Calculated properties

We ran PBEsol+DMFT on La2 Rh1 (Fm$\bar{3}$m, #225) and found that its largest lasting moment of a d shell in the paramagnet is 0.032 μB, its largest instantaneous moment of a d shell is 1.202 μB and its mass enhancement of the quasiparticles is 1.011.

We ran PBEsol+DMFT on Cr1 Se4 Te2 W2 (P3m1, #156) (remark: not the ground state) and found that its largest lasting moment of a d shell in the paramagnet is 0.207 μB and its largest instantaneous moment of a d shell is 2.125 μB.

When As1 Ba1 Mn1 (P4/nmm, #129) is calculated with PBEsol+DMFT, the largest lasting moment of a d shell in the paramagnet is 3.103 μB and the largest instantaneous moment of a d shell is 3.357 μB.

We ran PBEsol+DMFT on Ca1 N1 Pd1 (P4$_{2}$/mmc, #131) (in the CaNiN lattice) and found that its largest lasting moment of a d shell in the paramagnet is 0.000 μB, its largest instantaneous moment of a d shell is 0.851 μB and its mass enhancement of the quasiparticles is 1.034.

When Co1 In2 Sc3 (P4/mmm, #123) ((110)-plane biaxial strain: +2.4%) is calculated with PBEsol+DMFT, the largest lasting moment of a d shell in the paramagnet is 0.512 μB, the largest instantaneous moment of a d shell is 1.499 μB and the mass enhancement of the quasiparticles is 1.336.

We ran PBEsol+DMFT on Hf1 Ru2 Y1 (P4/mmm, #123) and found that its largest lasting moment of a d shell in the paramagnet is 0.046 μB, its largest instantaneous moment of a d shell is 1.445 μB and its mass enhancement of the quasiparticles is 1.084.

When AlLaRu2Ge2 (P4mm) is calculated with PBEsol+DMFT, the largest lasting moment of a d shell in the paramagnet is 0.073 μB, the largest instantaneous moment of a d shell is 1.435 μB and the mass enhancement of the quasiparticles is 1.052.

When B1 Co1 Pt1 Y2 (P4/mmm, #123) is calculated with PBEsol+DMFT, the largest lasting moment of a d shell in the paramagnet is 0.369 μB, the largest instantaneous moment of a d shell is 1.459 μB and the mass enhancement of the quasiparticles is 1.351.

We ran PBEsol+DMFT on As1 Ca1 Ni2 Si1 (I4mm, #107) and found that its largest lasting moment of a d shell in the paramagnet is 0.075 μB, its largest instantaneous moment of a d shell is 0.966 μB and its mass enhancement of the quasiparticles is 1.232.

We ran PBEsol+DMFT on Hf1 Ni2 Pt1 (P4/mmm, #123) and found that its largest lasting moment of a d shell in the paramagnet is 0.039 μB, its largest instantaneous moment of a d shell is 1.011 μB and its mass enhancement of the quasiparticles is 1.169.

We ran PBEsol+DMFT on NbPt2 (Immm) (+4.5% shear strain between [100] and [001]) and found that its largest lasting moment of a d shell in the paramagnet is 0.096 μB, its largest instantaneous moment of a d shell is 1.721 μB and its mass enhancement of the quasiparticles is 1.060.

We ran PBEsol+DMFT on Ge1 Sb1 V1 (I4mm, #107) and found that its largest lasting moment of a d shell in the paramagnet is 0.339 μB, its largest instantaneous moment of a d shell is 1.955 μB and its mass enhancement of the quasiparticles is 1.337.

We ran PBEsol+DMFT on V5Al (Cmmm) and found that its largest lasting moment of a d shell in the paramagnet is 0.418 μB, its largest instantaneous moment of a d shell is 1.958 μB and its mass enhancement of the quasiparticles is 1.336.

We ran PBEsol+DMFT on Pt2 Rh1 Sn1 (P4/mmm, #123) (-1.2% axial strain in the [110] direction) and found that its largest lasting moment of a d shell in the paramagnet is 0.122 μB, its largest instantaneous moment of a d shell is 1.202 μB and its mass enhancement of the quasiparticles is 1.107.

We ran PBEsol+DMFT on Co1 Fe1 Si1 Ti1 (F$\bar{4}$3m, #216) (ε$_{biax}$ = +1.5% in the (001) plane, all other strains zero) and found that its largest lasting moment of a d shell in the paramagnet is 0.529 μB, its largest instantaneous moment of a d shell is 1.711 μB and its mass enhancement of the quasiparticles is 1.822.

We ran PBEsol+DMFT on O6 Pd1 Y2 Zn1 (R$\bar{3}$, #148) and found that its largest lasting moment of a d shell in the paramagnet is 0.000 μB and its largest instantaneous moment of a d shell is 1.106 μB.